We ran PBEsol ΔSCF on r2SCAN+rVV10 geometries on a C atom (bonded to H and 2 C; one of 3 alike) of intact adsorbed pyridine on amorphous SiO<sub>2</sub> bearing 4.1 fluorine atoms per square nanometer (adsorbed at an areal density of 0.69/nm²) (remark: its lab check passed, but had no case like this; one small patch, and a learned potential made the glass; the surface is metastable, as it has a lower form) and found that its binding energy E<sub>b</sub> of the carbon 1s level with respect to the vacuum level of the surface without adsorbates (calibrated to one measured line) is 291.68 eV. We ran r²SCAN on an O atom (bonded to 4 Zn; 3.61 Å from the defect) at an O vacancy (charge 0; the missing O was bonded to 1 In, 1 Ga and 2 Zn; nearest metals Ga at 1.7 Å, Zn at 1.9 Å, Zn at 2.0 Å, In at 2.9 Å and Ga at 3.2 Å) in amorphous In-Ga-Zn oxide (In:Ga:Zn = 4:2:3) (remark: not checked against measurements; a learned potential made the glass; with the core hole its sign may differ) and found that its ΔE<sub>B</sub>(O 1s, initial state) with respect to the pristine-film O average is 0.12 eV and its defect-induced initial-state shift in the O 1s binding energy of the same atom is -0.04 eV. When Si substituting for Ru at the metastable form of the coincidence interface of RuAl(110) with O-terminated α-quartz SiO2(0001) (solute at the most compressed of the Ru sites, 1.26 nm² of interface per solute, matching 10:6 surface unit cells, rotated 0°, SiO<sub>2</sub> at 1.1% and -1% strain) is calculated with r²SCAN (remark: not checked against measurements; an idealized interface, with no sites tried inside the SiO2; the partner has distorted; the clean interface may be only metastable; may not be fully relaxed; the host has moments that may be an artifact; the interface was relaxed in a higher electronic state), the bulk-to-segregation-site energy difference for the solute, substitutional in bulk RuAl as reference (negative = exothermic segregation) is -0.08 eV. We ran HSE06-D3(BJ)//r2SCAN+rVV10 on the reaction O-H* + Hf(NMe2)4 → O-Hf(NMe2)3* + HNMe2 (Hf(NMe2)4 = tetrakis(dimethylamido)hafnium) at a full inhibitor layer of butylphosphonic acid (bound by BuPO3H2 + OH* → PC4H10O3* + H2O; 5.4 per nm²), less one molecule per cell, on amorphous Al<sub>2</sub>O<sub>3</sub> with 7.2×10¹⁴ OH/cm² (1.11 nm² supercell) (remark: not checked against measurements; from a constrained structure, not a true saddle; one patch of a glass that a learned potential made; the reference layer relaxed to a lower form; the slab has a lower form) and found that its E<sub>TS</sub> − E(separated reactants) is 5.13 eV and its activation energy from the adsorbed state is 6.00 eV. We ran r2SCAN-D4//PBE0-D3(BJ) on the gas-phase reaction GaH2I → GaHI + H (remark: not checked against measurements) and found that its bond strength as the dissociation enthalpy at T = 298 K is 309.3 kJ mol⁻¹. When an O atom (of a hydroxyl; neighbours Ga at 1.91 Å (which has 4 O), Zn at 2.08 Å (5 O), In at 2.57 Å (6 O); H at 0.997 Å; 1.0 Å from the defect) at interstitial H (charge +1; as a hydroxyl; nearest metals Ga at 2.3 Å, Ga at 2.5 Å, Zn at 2.7 Å, Ga at 3.3 Å and In at 3.3 Å) in amorphous phase of In-Ga-Zn-O with 2:1:2 cation stoichiometry is calculated with LAK with a full core hole on r2SCAN geometries (remark: such values missed their lab check; a learned potential made the glass; includes a lasting rearrangement of the glass), the chemical shift of the O K absorption edge onset vs. the same atom with the defect absent is 1.37 eV and the centre-of-gravity shift of the O K-edge absorption spectrum with respect to the same atom in the defect-free cell is 0.99 eV. We ran ωB97X-D3(BJ) on gaseous MgCl(NHtBu)⁺ (doublet, cation of: (tert-butylamido)chloromagnesium) and found that its zero-point vibrational energy is 3.776 eV. We ran r2SCAN-D4//ωB97X-D3(BJ) on the gas-phase dissociative ionization e⁻ + Rh(NMe2)2 → Rh(NMe2)⁺ + NMe2 + 2 e⁻ (remark: not checked against measurements; a ground state's spin is unsure) and found that its reaction threshold energy from thermochemistry at 0 K is 9.45 eV. When an N atom (in C9H24HfN3; bonded to 2 C and Hf; one of 3 alike) of the adsorbed product of the step O-H* + Hf(NEtMe)4 → O-Hf(NEtMe)3* + HNEtMe on hydroxylated β-Ga<sub>2</sub>O<sub>3</sub>(010) surface with 5.8 terminal and 5.8 bridging OH groups per nm² (adsorbed at an areal density of 0.73/nm²) is calculated with r2SCAN ΔSCF on r2SCAN+rVV10 geometries (remark: not checked against measurements; the product may have lower forms), the XPS chemical shift of N 1s referenced to N bonded to 2 C and one Hf in TEMAHf vapor is -1.00 eV, the N 1s initial-state shift vs. N bonded to 2 C and Hf in TEMAHf vapor is -0.21 eV and the final-state contribution to the N 1s core-level shift relative to N bonded to 2 C and Hf in gas-phase Hf(NEtMe)4 is -0.79 eV. When the Σ3 (22-1)/(001)[1-10] asymmetric tilt grain boundary in rock-salt TaC is calculated with r²SCAN (remark: not checked against measurements), the GBE is 2.017 J/m2 and the excess volume per area, ΔV/A is 0.11 Å. When an O atom (neighbours Zn at 2.04 Å (which has 5 O), Zn at 2.05 Å (4 O), In at 2.22 Å (6 O), In at 2.31 Å (5 O), In at 2.61 Å (6 O); H at 2.25 Å; 2.25 Å from the defect) at interstitial H (charge 0; as H on metal; nearest metals Zn at 1.7 Å, Zn at 2.2 Å, Zn at 2.6 Å, In at 2.6 Å and Zn at 2.6 Å) in non-crystalline In-Zn oxide of metal composition In:Zn = 1:5 is calculated with LAK on r2SCAN geometries (remark: a learned potential made the glass; this form is never the stable one in HSE06), the Fermi contact coupling A<sub>iso</sub> of ¹⁷O is -36.5 MHz, the ¹⁷O HFC tensor principal value of least magnitude is -21.2 MHz, the ¹⁷O hyperfine principal value (intermediate in magnitude) is -21.3 MHz and the principal value of A(¹⁷O) with the largest magnitude is -67.1 MHz. When CH3CHCH2 adsorbed on Si-terminated Mo3Si(110) is calculated with detailed balance with unit sticking on optB88-vdW//rev-vdW-DF2 (remark: the same calculation in rev-vdW-DF2 missed its lab check on binding energies), the lg(k<sub>des</sub>/s⁻¹) at T = 200 °C is 10.4, the lg(k<sub>des</sub>/s⁻¹) at T = 300 °C is 11.6 and the lg(k<sub>des</sub>/s⁻¹) at T = 400 °C is 12.4. When one H2 molecule in amorphous Si4O5N2 (at one cell's bottleneck, in a ring of 6 Si, 3 N and 3 O atoms, centred 2.02 Å from the nearest atom of the undisturbed glass, closest contact H to O 2.31 Å) is calculated with rev-vdW-DF2 on r2SCAN+rVV10 geometries (remark: not checked against measurements; a learned potential made the glass), the activation energy of permeability (peak of the lowest-barrier path across the glass, gas-phase reference) is 0.54 eV and the bottleneck energy of the easiest diffusion path through the glass, relative to the most stable site is 0.71 eV. When an O atom (neighbours Zn at 1.88 Å (which has 4 O), In at 2.13 Å (5 O), In at 2.26 Å (6 O), In at 2.48 Å (6 O)) in amorphous phase of In-Ga-Zn-O with 1:1:2 cation stoichiometry (pristine structure from quench run 2, 1 eV line broadening, absolute energy scale set by the measured peak of ZnO) is calculated with r2SCAN with a full core hole (remark: such values missed their lab check; a learned potential made the glass), the leading-edge position of the O K-edge XAS at σ<sub>abs</sub> = 0.25 Mb is 531.24 eV, the O K-edge XAS centroid (528–548 eV) is 538.37 eV, the oxygen K-edge absorption peak energy (1st of 4 peaks) is 533.0 eV, the E<sub>peak</sub> (O K-edge XAS, 2nd of 4 peaks) is 538.8 eV, the O K-edge absorption peak energy (3rd of 4 peaks) is 542.0 eV and the energy of the 4th of 4 peaks in the oxygen K-edge X-ray absorption spectrum is 545.6 eV. We ran PBE0-D3(BJ)//ωB97X-D3(BJ) on the gas-phase dissociative ionization e⁻ + C2F5 → C2F4 + F⁺ + 2 e⁻ (parent molecule: pentafluoroethyl radical) (remark: not checked against measurements) and found that its reaction threshold energy from thermochemistry at 0 K is 20.58 eV. When a Si vacancy near the interface of SiO2 on Si(001) under 1.5% biaxial compression (2.1 Å into the Si from interface 1, at a site bonded to 4 Si) is calculated with HISS (remark: one site in one model; one charge is only metastable; not converged with the cell's size; the same calculation in HSE06 missed its lab check), the E<sub>t</sub> − E<sub>v</sub> (+2/+1), Si is -0.16 eV.